Calculated properties

## MgZn3Se4 (P-43m), Au on Mg's site, an ordered alloy
DD-RSH-CAM results
shortest Au–Se bond length, q = +1: 2.47 angstrom
gold displacement from the lattice site in the +1 charge state: 0.24 angstrom
shortest Au–Se bond length, q = 0: 2.53 angstrom
gold displacement from the lattice site in the 0 charge state: 0.06 angstrom